Calculated properties

formula	space group	system	theory	remark	result
intermetallic V₂Cu₃	I4/mmm, no. 139	in the V₂Co₃ lattice	DFT (r2SCAN)	-	avg. NN distance rNN 2.499 Å; mean distance d_avg of the 12 nearest atoms from the Cu site 2.520 Å
Sn₂Ge₃ (tin germanide)	R3m, no. 160	-	hybrid DFT (HSE06)	-	density of states N(E) averaged over approximately EF ± 0.4 eV 0.039 states/eV per atom
Sc₂Cu₂SO₃	Cm, no. 8	-	DFT (PBEsol)	-	calculated smallest valence-to-conduction band gap at the same k-point 1.429 eV
intermetallic IrRh₄Al₅	P4/m, no. 83	-	MACE-MPA-0 (machine-learned potential)	-	cell volume per atom 13.5 Å^3/atom
W2MoGeC4	P3m1	-	DFT (r2SCAN)	-	length of lattice vector a 3.174 Å; lattice constant c 11.53 Å; ρ_calc 9.643 g cm⁻³; avg. NN distance rNN 1.991 Å; minimum distance from C to its nearest neighbors 1.945 Å; largest C–ligand distance in the first coordination shell 2.094 Å
ScAgS₂ (scandium silver sulfide)	P4̄2₁m, no. 113	-	r2SCAN+rVV10	-	E_f -1.45 eV atom⁻¹
Ba2InO3Cl	P4/nmm	-	DFT (PBEsol)	-	εs 25.3
AlGa₃PAs₃	R3m, no. 160	+2.4% isotropic strain within the (112̄0) plane	DFT (PBEsol)	without LO-TO splitting	maximum zone-center phonon frequency (no LO-TO splitting) 358 cm^-1